Simulation summary

[optB86b-vdW] monoclinic TlRbKI3 in #15 (remark: doubtful: it includes the strain energy of another functional's geometry): mixing energy relative to K2TlI3 and Rb2TlI3 in the Immm structure = 0.952 meV/atom
[PET-OMAD-S (machine-learned potential)] monoclinic AuPO4 in #15 (remark: doubtful: it relaxed to a cell whose proportions differ from the given one's by over 8%; without LO-TO splitting): highest phonon wavenumber at q = 0 (without LO–TO splitting) = 1056 cm^-1
[vdW-DF] rhombohedral GaPdSrBa in #160, at 6 GPa: DOS within ~0.2 eV of EF = 0.782 states/eV per atom, ⟨vF⟩ = 3.245 10⁵ m/s
[optB88-vdW] orthorhombic AgPtMo5Nb in #25: DOS within ~0.2 eV of EF = 1.108 states/eV per atom